Relaxed structures from a DFT study of an O vacancy near the interface of SiO2 on Si0.75Ge0.25(110) strained to Si

They can include metastable forms and reference structures, such as a clean host or a free molecule. Learned potentials proposed many of the starting structures, and made any amorphous part.

A periodic cell (Ge24H6O72Si128, charge +2), relaxed in HSE06:
230
Lattice="10.8886 0 0 0 11.5491 0 -0.1192 0.8476 31.2664" pbc="T T T"
Si 1.552 4.202 0.568
Si 7.983 6.121 0.626
Si 1.51 0.397 0.664
Si 7.933 2.22 0.655
Si 2.874 6.155 0.68
Si 1.438 7.983 0.705
Si 2.725 9.947 0.735
Si 2.915 2.283 0.775
Si 6.685 4.193 0.847
Si 8.043 10.012 0.833
Si 6.615 0.289 0.897
Si 6.742 8.082 0.864
Si 0.016 0.368 2.527
Si 9.509 2.263 2.459
Si 0.037 4.179 2.458
Si 9.505 6.069 2.463
Ge 0.007 8.002 2.611
Si 9.56 9.989 2.603
Si 4.041 6.116 2.707
Si 3.996 9.957 2.709
Si 5.327 0.314 2.808
Si 4.041 2.248 2.797
Ge 5.404 4.184 2.818
Ge 5.407 8.05 2.801
Si 8.166 2.241 4.458
Si 1.289 4.209 4.493
Si 8.209 6.083 4.488
Si 1.247 0.315 4.552
Si 6.79 0.339 4.616
Si 2.674 6.092 4.594
Si 1.306 7.984 4.629
Ge 2.647 9.943 4.644
Ge 8.19 9.955 4.58
Ge 2.61 2.249 4.653
Si 6.865 4.175 4.659
Si 6.843 7.989 4.668
Si 10.852 0.276 6.505
Ge 9.472 2.202 6.469
Ge -0.019 4.185 6.493
Si 5.476 4.176 6.548
Si 4.092 6.074 6.488
Si 9.502 6.121 6.458
Si 5.465 0.289 6.555
Ge 4.086 2.24 6.587
Si 5.442 8.001 6.557
Si 10.861 8.012 6.551
Si 4.096 9.928 6.556
Si 9.517 9.922 6.559
Ge 8.126 6.08 8.412
Ge 1.355 0.285 8.456
Si 6.8 0.285 8.477
Si 2.706 2.24 8.522
Si 8.129 2.209 8.451
Si 1.342 4.125 8.472
Si 6.782 4.119 8.48
Ge 2.721 6.069 8.451
Si 1.345 8.015 8.464
Si 6.755 8.026 8.506
Si 2.745 9.89 8.484
Si 8.148 9.917 8.47
Si 9.497 2.193 10.368
Si -0.005 4.089 10.399
Ge 5.415 4.129 10.436
Si 4.083 6.092 10.404
Ge 9.552 6.065 10.384
Si 0.023 8.025 10.41
Si 4.043 9.867 10.445
Si 9.525 9.906 10.375
Si -0.03 11.827 10.414
Ge 5.408 11.822 10.426
Si 4.014 2.207 10.453
Si 5.432 7.992 10.451
Si 8.138 2.193 12.288
Si 1.326 4.092 12.34
Ge 2.679 6.055 12.323
Ge 8.166 9.892 12.336
Si 1.352 11.802 12.328
Si 2.685 2.18 12.381
Si 6.781 4.081 12.385
Ge 8.136 6.035 12.368
Si 1.315 8.011 12.377
Si 6.756 7.983 12.396
Si 2.709 9.894 12.382
Si 6.787 11.831 12.376
Ge 9.527 2.22 14.215
Si 4.058 2.145 14.293
Si 5.432 4.04 14.304
Si 0.041 4.141 14.302
Ge 4.116 6.035 14.293
Si 9.53 6.03 14.294
Si -0.034 7.941 14.308
Si 5.42 8.013 14.336
Si 9.505 9.843 14.307
Si 4.035 9.906 14.344
Ge 0.005 11.779 14.3
Si 5.428 11.807 14.295
Ge 8.219 2.177 16.241
Si 1.498 4.074 16.175
Si 6.742 4.059 16.241
Ge 8.098 6.008 16.209
Si 8.098 9.88 16.179
Si 6.78 11.802 16.22
Si 2.791 2.118 16.262
Si 2.795 6.013 16.26
Ge 1.311 7.893 16.296
Si 6.718 7.992 16.305
Si 2.615 9.892 16.257
Si 1.309 11.834 16.301
Si 9.464 9.835 18.05
Si 0.235 4.129 18.102
Si 9.532 5.848 18.081
Si 5.399 11.698 18.113
Si 4.136 2.134 18.222
Si 9.679 2.267 18.154
Si 5.464 4.063 18.216
Si 4.099 5.975 18.232
Si 10.72 7.871 18.203
Si 5.23 8.036 18.191
Si 3.849 9.978 18.229
Si -0.069 11.746 18.235
H 3.234 2.105 19.41
O 8.619 2.652 19.363
O 8.629 5.411 19.411
O 8.524 9.78 19.446
O 1.118 4.3 19.509
O 6.302 11.229 19.476
O 6.392 4.053 19.587
O 3.154 5.997 19.571
O 0.795 11.541 19.623
O 6.212 8.336 19.73
O 3.073 10.236 19.676
Si 7.966 4.021 19.926
Si 7.054 9.93 19.978
Si 1.968 5.327 20.433
Si 0.298 7.875 20.493
Si 1.74 10.609 20.542
O 1.047 6.521 21.002
O 1.069 9.213 20.987
H 9.859 7.882 21.138
Si 6.157 8.136 21.45
O 8.206 3.925 21.502
O 6.872 9.604 21.551
O 2.618 4.572 21.695
O 1.962 11.419 21.918
O 4.647 8.099 21.986
O 7.019 7.008 22.214
O 2.901 2.136 22.579
O 4.955 3.781 22.727
Si 3.323 3.668 22.798
Si 8.712 4.398 22.925
O 9.224 5.943 22.954
Si 2.008 0.924 23.133
Si 8.169 7.065 23.414
O 9.902 3.479 23.459
O 8.529 8.655 23.525
Si 4.456 8.264 23.607
O 0.577 1.461 23.69
O 7.167 10.972 23.703
O 6.385 1.879 23.866
Si 6.005 3.468 23.912
O 7.383 4.282 23.854
O 3.348 9.337 23.985
O 5.928 8.74 24.128
O 4.032 6.843 24.246
O 2.894 4.075 24.311
Si 7.352 9.476 24.27
Si 7.432 0.824 24.369
O 8.953 1.193 24.379
Si 10.238 2.207 24.382
O 2.71 11.788 24.423
H 0.531 9.104 24.7
O 0.86 10.001 24.747
Si 2.435 10.286 24.942
O 7.85 6.757 24.985
O 5.306 3.705 25.334
Si 3.748 3.96 25.688
Si 3.477 6.824 25.782
O 1.913 7.229 25.834
O 7.727 9.704 25.848
O 10.333 2.657 25.927
H 7.019 12.094 25.952
O 10.234 7.226 26.152
Si 8.79 6.483 26.292
O 9.102 4.907 26.364
O 3.671 5.379 26.45
O 4.364 7.945 26.526
O 2.886 10.12 26.493
O 3.201 2.746 26.565
Si 6.914 10.671 26.824
O 5.377 10.372 26.891
Si 0.748 7.136 26.96
Si 9.531 3.512 27.055
Si 4.114 9.381 27.221
O 8.175 2.825 27.635
O 8.056 7.072 27.594
O 0.923 5.796 27.809
O 1.373 1.368 27.855
Si 2.637 2.344 28.016
O 0.938 8.351 27.983
O 7.546 11.044 28.206
O 10.466 3.712 28.344
O 9.877 12.13 28.563
O 9.631 9.527 28.737
O 2.179 3.7 28.768
O 4.025 9.087 28.79
O 3.748 1.541 28.869
Si 0.831 4.583 28.863
O 7.358 4.981 28.88
O 5.944 2.849 29.046
Si 7.457 3.387 28.997
Si 7.393 6.575 28.987
Si 0.541 12.192 29.025
O 5.897 7.192 29.061
Si 0.296 9.257 29.136
Si 8.921 10.937 29.074
O 1.076 10.672 29.167
Si 4.803 8.101 29.841
Si 4.819 2.117 29.939
O 8.296 2.969 30.32
O 8.296 7.008 30.266
O 0.643 1.384 30.449
O 0.616 5.059 30.379
O 3.736 7.166 30.606
O 0.393 8.621 30.604
O 8.666 11.042 30.632
O 5.535 0.964 30.805
O 5.594 9.075 30.841
O 4.023 3.118 30.921
H 3.542 10.788 30.854
H 5.6 5.095 30.986

A periodic cell (Ge24H6O72Si128, charge +1, net moment 1 μB), relaxed in HSE06:
230
Lattice="10.8886 0 0 0 11.5491 0 -0.1192 0.8476 31.2664" pbc="T T T"
Si 1.495 0.326 0.641
Si 1.513 4.106 0.56
Si 7.961 6.077 0.647
Si 7.931 2.167 0.655
Si 2.861 6.049 0.689
Si 1.462 7.908 0.678
Si 2.726 9.886 0.726
Si 2.9 2.209 0.785
Si 8.063 9.941 0.818
Si 6.628 0.223 0.874
Si 6.68 4.137 0.856
Si 6.711 8.036 0.852
Si 0.002 0.309 2.516
Si 9.498 2.208 2.467
Si 0.018 4.125 2.462
Si 9.495 6.025 2.472
Ge 0.01 7.954 2.587
Si 9.542 9.93 2.621
Si 4.029 6.053 2.719
Si 3.99 9.911 2.707
Si 5.342 0.254 2.797
Si 4.044 2.186 2.798
Ge 5.399 4.127 2.826
Ge 5.392 7.999 2.802
Si 1.236 0.273 4.545
Si 8.16 2.197 4.466
Si 1.285 4.166 4.491
Si 8.202 6.045 4.495
Si 6.786 0.295 4.62
Si 2.667 6.05 4.605
Si 1.3 7.945 4.618
Ge 2.642 9.905 4.642
Ge 8.184 9.909 4.598
Ge 2.607 2.203 4.65
Si 6.861 4.133 4.666
Si 6.829 7.947 4.672
Si 10.849 0.246 6.506
Ge 9.468 2.172 6.475
Ge -0.02 4.154 6.493
Si 4.086 6.045 6.498
Si 9.499 6.092 6.46
Si 10.861 7.982 6.548
Si 5.459 0.261 6.557
Ge 4.079 2.211 6.589
Si 5.472 4.147 6.555
Si 5.435 7.973 6.564
Si 4.088 9.901 6.558
Si 9.514 9.891 6.571
Ge 8.123 6.064 8.413
Ge 1.351 0.269 8.459
Si 6.797 0.268 8.479
Si 2.703 2.224 8.527
Si 8.127 2.192 8.459
Si 1.338 4.109 8.475
Si 6.777 4.102 8.487
Ge 2.719 6.052 8.464
Si 1.342 7.999 8.465
Si 6.751 8.01 8.513
Si 2.742 9.875 8.488
Si 8.146 9.9 8.481
Si 9.495 2.19 10.378
Si -0.007 4.086 10.402
Ge 5.415 4.125 10.447
Si 4.082 6.088 10.418
Ge 9.549 6.062 10.383
Si 0.022 8.021 10.413
Si 4.041 9.864 10.45
Si 9.523 9.902 10.385
Si -0.031 11.824 10.42
Ge 5.409 11.818 10.429
Si 4.013 2.203 10.458
Si 5.432 7.989 10.462
Si 8.14 2.202 12.301
Si 1.326 4.101 12.342
Ge 2.682 6.064 12.341
Ge 8.169 9.9 12.348
Si 1.35 11.811 12.336
Si 2.684 2.189 12.387
Si 6.78 4.09 12.398
Ge 8.135 6.045 12.367
Si 1.315 8.02 12.382
Si 6.754 7.993 12.41
Si 2.708 9.903 12.387
Si 6.788 11.84 12.378
Ge 9.529 2.242 14.231
Si 4.059 2.168 14.299
Si 5.435 4.062 14.322
Si 0.044 4.164 14.304
Ge 4.119 6.057 14.315
Si 9.532 6.053 14.288
Si -0.027 7.961 14.316
Si 4.033 9.929 14.349
Si 9.507 9.862 14.319
Ge 0.008 11.8 14.314
Si 5.428 11.829 14.291
Si 5.421 8.038 14.354
Si 1.508 4.111 16.171
Ge 8.094 6.049 16.193
Si 8.097 9.911 16.189
Si 6.779 11.834 16.21
Si 2.798 2.153 16.271
Ge 8.218 2.208 16.257
Si 6.746 4.094 16.26
Si 2.811 6.048 16.292
Ge 1.32 7.925 16.305
Si 6.71 8.027 16.331
Si 2.62 9.925 16.265
Si 1.314 11.869 16.314
Si 9.537 5.912 18.049
Si 0.224 4.18 18.078
Si 9.47 9.885 18.056
Si 5.401 11.742 18.101
Si 4.147 2.179 18.23
Si 9.678 2.317 18.17
Si 10.729 7.925 18.209
Si 3.855 10.019 18.238
Si 5.487 4.106 18.253
Si 4.112 6.011 18.281
Si 5.242 8.082 18.251
Si -0.065 11.795 18.253
H 3.241 2.137 19.413
O 8.647 2.731 19.389
O 8.611 5.494 19.358
O 8.531 9.824 19.448
O 6.325 11.295 19.444
O 1.095 4.357 19.482
O 6.419 4.093 19.617
O 3.164 5.998 19.615
O 0.805 11.592 19.632
O 3.081 10.3 19.675
O 6.208 8.421 19.771
Si 8.001 4.109 19.947
Si 7.066 10.007 19.99
Si 1.94 5.35 20.448
Si 0.302 7.933 20.507
Si 1.758 10.67 20.56
O 1.037 6.568 20.994
O 1.088 9.267 20.983
H 9.862 7.957 21.143
O 8.321 4.1 21.501
Si 6.141 8.27 21.523
O 6.876 9.73 21.563
O 2.504 4.537 21.705
O 1.993 11.485 21.921
O 4.622 8.239 22.012
O 6.994 7.155 22.296
O 3.085 2.129 22.594
O 4.942 4.013 22.625
Si 3.349 3.71 22.778
Si 7.671 0.884 23.037
Si 8.749 4.585 22.959
O 9.203 6.15 23.005
Si 2.083 0.991 23.147
O 6.529 2.018 23.15
O 9.987 3.722 23.486
Si 8.125 7.236 23.522
O 0.693 1.672 23.617
Si 4.424 8.351 23.648
Si 6.064 3.464 23.67
O 8.433 8.824 23.679
O 9.02 1.298 23.817
O 7.378 4.397 23.812
O 7.064 11.158 23.801
O 3.221 9.326 23.998
Si 10.224 2.29 24.208
O 4.082 6.88 24.225
O 5.855 8.902 24.178
O 2.921 4.066 24.304
Si 7.259 9.702 24.417
O 2.679 11.796 24.456
O 0.788 10.09 24.82
H 0.362 9.242 24.944
Si 2.377 10.299 24.992
O 5.342 3.381 25.118
O 7.832 6.812 25.065
Si 3.869 3.843 25.609
O 10.153 2.536 25.812
Si 3.575 6.737 25.77
O 1.981 7.014 25.863
O 7.578 9.89 25.98
O 10.279 7.157 26.151
Si 8.811 6.459 26.317
O 9.082 4.871 26.352
O 3.946 5.281 26.352
O 4.367 7.898 26.55
O 2.853 10.051 26.52
H 6.723 12.257 26.456
O 3.251 2.709 26.552
Si 9.48 3.434 26.982
Si 0.793 7.046 26.959
Si 6.779 10.898 26.991
O 5.299 10.32 27.168
Si 4.072 9.31 27.289
O 8.145 2.798 27.648
O 8.125 7.029 27.652
O 1.382 1.312 27.827
O 0.899 5.758 27.892
O 0.991 8.31 27.924
Si 2.652 2.289 27.981
O 10.488 3.599 28.234
O 7.485 10.885 28.438
O 9.872 12.033 28.569
O 2.18 3.636 28.748
O 9.678 9.438 28.742
Si 0.804 4.474 28.846
O 3.874 8.899 28.84
O 3.751 1.497 28.862
O 7.371 4.949 28.934
Si 7.46 3.354 29.011
Si 7.413 6.544 29.013
Si 0.541 12.127 28.991
O 5.942 2.833 29.093
O 5.91 7.142 29.087
Si 0.348 9.193 29.096
Si 8.929 10.825 29.109
O 1.11 10.619 29.154
Si 4.809 2.071 29.939
Si 4.767 7.997 29.856
O 8.31 2.926 30.332
O 8.303 6.974 30.307
O 0.66 1.329 30.419
O 0.561 4.889 30.387
O 0.472 8.528 30.556
O 3.77 7.005 30.658
O 8.833 10.925 30.708
O 5.518 0.914 30.811
O 4.002 3.058 30.933
O 5.523 9 30.866
H 3.555 10.745 30.857
H 5.586 5.032 31.007

A periodic cell (Ge24H6O72Si128), relaxed in HSE06:
230
Lattice="10.8886 0 0 0 11.5491 0 -0.1192 0.8476 31.2664" pbc="T T T"
Si 1.476 4.041 0.505
Si 1.5 0.287 0.627
Si 7.938 2.144 0.649
Si 7.966 6.061 0.635
Si 1.464 7.867 0.645
Si 2.845 5.99 0.654
Si 2.729 9.848 0.723
Si 2.892 2.175 0.782
Si 6.687 4.116 0.846
Si 6.707 8.014 0.842
Si 8.067 9.92 0.801
Si 6.629 0.202 0.865
Si 0.013 4.104 2.444
Si -0.001 0.285 2.507
Si 9.493 2.186 2.47
Si 9.49 6.007 2.47
Ge 0.014 7.933 2.57
Si 9.534 9.908 2.619
Si 4.008 6.023 2.701
Si 3.987 9.889 2.709
Si 5.345 0.233 2.794
Si 4.045 2.167 2.793
Ge 5.402 4.111 2.819
Ge 5.384 7.971 2.793
Si 1.23 0.261 4.545
Si 8.155 2.185 4.474
Si 1.279 4.153 4.482
Si 8.199 6.035 4.5
Si 6.78 0.281 4.629
Ge 2.608 2.191 4.65
Si 2.664 6.038 4.604
Si 1.295 7.934 4.616
Ge 2.641 9.894 4.65
Ge 8.179 9.893 4.606
Si 6.854 4.123 4.67
Si 6.817 7.932 4.675
Si 10.845 0.242 6.514
Ge 9.461 2.169 6.488
Ge -0.022 4.151 6.495
Si 4.077 6.043 6.508
Si 9.494 6.09 6.47
Si 5.457 0.257 6.575
Ge 4.072 2.208 6.598
Si 5.467 4.146 6.564
Si 5.431 7.971 6.577
Si 10.86 7.981 6.559
Si 4.08 9.899 6.575
Si 9.506 9.888 6.591
Ge 8.122 6.072 8.429
Ge 1.34 0.275 8.479
Si 6.789 0.274 8.507
Si 2.699 2.229 8.542
Si 8.122 2.199 8.479
Si 1.332 4.115 8.486
Si 6.77 4.111 8.501
Ge 2.714 6.062 8.482
Si 1.333 8.009 8.488
Si 6.745 8.017 8.533
Si 2.738 9.883 8.513
Si 8.144 9.907 8.516
Si -0.039 0.288 10.448
Si 9.485 2.206 10.404
Si -0.012 4.102 10.417
Si 4.074 6.109 10.442
Ge 9.546 6.082 10.405
Si 0.017 8.043 10.448
Si 9.508 9.919 10.44
Ge 5.406 0.283 10.468
Si 4.008 2.219 10.478
Ge 5.413 4.144 10.469
Si 5.43 8.007 10.49
Si 4.033 9.879 10.483
Si 8.131 2.22 12.334
Si 2.676 2.211 12.406
Si 1.321 4.128 12.36
Si 6.782 4.124 12.422
Ge 2.674 6.099 12.37
Ge 8.139 6.083 12.393
Si 6.744 8.021 12.449
Si 1.302 8.056 12.429
Si 2.71 9.928 12.432
Ge 8.164 9.928 12.43
Si 1.343 11.828 12.367
Si 6.774 11.863 12.434
Si 4.059 2.206 14.312
Ge 9.527 2.251 14.261
Si 5.42 4.11 14.336
Si 0.014 4.191 14.305
Si 9.538 6.104 14.316
Ge 4.096 6.112 14.355
Si -0.027 8.027 14.386
Si 5.433 8.076 14.41
Si 9.477 9.904 14.44
Si 4.034 9.956 14.404
Ge 0.021 11.81 14.363
Si 5.422 11.862 14.364
Si 1.464 4.143 16.159
Ge 8.075 6.1 16.194
Si 2.785 2.212 16.266
Ge 8.209 2.234 16.28
Si 6.745 4.13 16.259
Si 2.717 6.09 16.293
Si 1.375 11.888 16.338
Si 6.751 11.876 16.313
Ge 1.287 8.034 16.414
Si 6.697 8.068 16.408
Si 2.732 9.967 16.401
Si 8.079 9.966 16.355
Si 0.193 4.258 18.07
Si 9.511 5.993 18.051
Si 4.108 2.227 18.221
Si 9.69 2.376 18.178
Si 5.444 4.143 18.218
Si 4.042 6.028 18.218
Si 10.608 8.049 18.301
Si 9.388 10.096 18.302
Si 0.009 11.873 18.267
Si 5.475 11.866 18.301
Si 5.298 7.983 18.381
Si 4.036 10.022 18.406
O 8.593 5.519 19.338
H 3.178 2.25 19.387
O 8.65 2.762 19.402
O 1.045 4.397 19.487
O 6.394 4.111 19.568
O 3.13 6.002 19.583
O 0.905 11.649 19.631
O 8.619 10.428 19.741
O 6.421 11.86 19.659
O 6.122 7.722 19.803
O 3.142 10.292 19.773
Si 7.967 4.145 19.916
Si 1.923 5.372 20.44
Si 0.28 7.954 20.558
Si 1.789 10.682 20.585
Si 7.418 11.048 20.659
O 1.042 6.593 21.02
O 1.07 9.299 20.99
H 9.867 7.978 21.252
Si 6.135 8.231 21.332
O 6.685 9.749 21.316
O 8.258 4.156 21.473
O 2.496 4.525 21.675
O 4.654 8.255 22.001
O 1.98 11.466 21.969
O 7 7.242 22.3
O 4.955 3.965 22.537
O 3.085 2.11 22.585
Si 7.661 0.748 22.724
Si 3.361 3.693 22.725
O 6.593 1.964 22.854
Si 8.724 4.586 22.932
O 9.172 6.145 23.024
Si 2.094 0.98 23.173
O 9.093 1.254 23.292
O 9.985 3.715 23.406
Si 6.091 3.343 23.526
Si 8.104 7.269 23.501
Si 4.471 8.36 23.608
O 0.715 1.67 23.657
O 8.446 8.852 23.687
O 7.376 4.293 23.8
O 7.127 11.182 23.757
Si 10.15 2.23 24.033
O 3.226 9.294 23.981
O 4.137 6.884 24.205
O 5.844 8.962 24.24
O 2.962 4.059 24.259
Si 7.264 9.733 24.405
O 2.707 11.784 24.477
H 0.4 9.216 24.843
O 0.815 10.077 24.845
O 5.349 3.172 24.969
Si 2.413 10.271 24.981
O 7.824 6.823 25.053
Si 3.942 3.763 25.523
O 9.883 2.393 25.641
Si 3.646 6.665 25.737
O 2.038 6.879 25.88
O 7.604 9.954 25.966
O 10.308 7.077 26.103
O 9.049 4.821 26.289
O 4.098 5.201 26.262
Si 8.819 6.421 26.271
O 3.296 2.667 26.501
O 2.902 10.002 26.506
H 6.615 12.256 26.489
O 4.39 7.815 26.579
Si 9.418 3.355 26.868
Si 0.814 6.983 26.929
Si 6.769 10.895 27.001
O 5.338 10.226 27.229
Si 4.093 9.236 27.289
O 8.119 2.766 27.642
O 8.169 6.986 27.635
O 1.424 1.26 27.783
Si 2.684 2.255 27.923
O 0.854 5.739 27.927
O 0.991 8.278 27.865
O 10.528 3.5 28.048
O 7.51 10.911 28.434
O 9.908 12.013 28.559
O 2.184 3.6 28.675
O 9.689 9.422 28.722
O 3.779 1.483 28.83
Si 0.777 4.387 28.775
O 3.858 8.832 28.842
O 7.411 4.931 28.945
Si 7.473 3.336 29.012
Si 7.448 6.527 28.999
Si 0.363 9.155 29.048
Si 0.584 12.088 28.956
O 5.949 2.841 29.119
O 5.94 7.117 29.083
O 1.137 10.576 29.118
Si 8.954 10.815 29.097
Si 4.775 7.948 29.848
Si 4.808 2.058 29.931
O 8.331 2.898 30.328
O 0.515 4.737 30.339
O 8.325 6.967 30.301
O 0.711 1.292 30.384
O 0.49 8.491 30.513
O 3.792 6.941 30.654
O 8.854 10.901 30.701
O 5.511 0.9 30.808
O 3.981 3.033 30.918
O 5.513 8.964 30.861
H 3.565 10.722 30.859
H 5.589 5.003 31
